When Ni substituting for Cu at the coincidence interface of Al-terminated θ-CuAl2(001) with O-terminated α-quartz SiO2(0001) (one solute atom per 1.08 nm², matched at 3:5 surface cells, rotated by 15°, SiO2 strained by 3.5% and -0.4%) is calculated with r2SCAN meta-GGA (remark: not checked against measurements; an idealized interface, with no sites tried inside the SiO2; the partner has distorted), the minimum segregation energy over all sites, relative to a substitutional site in bulk CuAl2 (negative if bound) is -0.28 eV.

When Co substituting for Al at the coincidence interface of Al-terminated θ-CuAl2(001) with N-terminated WC-type TaN(0001) (substituting on the most open Al site, one solute atom per 1.08 nm², matched at 3:15 surface cells, rotated by 15°, TaN strained by 0.1% and -3.7%) is calculated with r2SCAN meta-GGA (remark: not checked against measurements; an idealized interface, with no sites tried inside the TaN), the impurity segregation energy with respect to a substitutional lattice site in bulk CuAl2 (negative if bound) is -0.76 eV.

We ran r2SCAN meta-GGA on Ge on an Al site at the Σ5 (310)[001] symmetric tilt grain boundary of θ-phase CuAl2 (substitutional at the most compressed Al site, one solute per 0.91 nm²) (remark: not checked against measurements) and found that its impurity segregation energy with respect to a substitutional lattice site in bulk CuAl2 (negative if bound) is 0.18 eV.

We ran r²SCAN+rVV10 on Co substituting for Al at the coincidence interface of Al-terminated θ-CuAl2(001) with two sheets of graphene (substitution at the most compressed Al site, coverage one solute per 1.08 nm², 3:20 surface-cell coincidence, twist 15°, graphene strained 3.5%/-0.4%) (remark: not checked against measurements; an idealized interface, with no sites tried inside the graphene) and found that its impurity segregation energy with respect to a substitutional lattice site in bulk CuAl2 (negative if bound) is -0.15 eV.

When Ru substituting for Al at the coincidence interface of Al-terminated θ-CuAl2(001) with Ti(0001) (substituting on the most compressed Al site, one solute atom per 1.08 nm², matched at 3:15 surface cells, rotated by 15°, Ti strained by 0.1% and -3.6%) is calculated with r2SCAN meta-GGA (remark: not checked against measurements; an idealized interface, with no sites tried inside the Ti; the partner has distorted; the host has moments that may be an artifact; the interface was relaxed in a higher electronic state), the impurity segregation energy with respect to a substitutional lattice site in bulk CuAl2 (negative if bound) is -0.61 eV.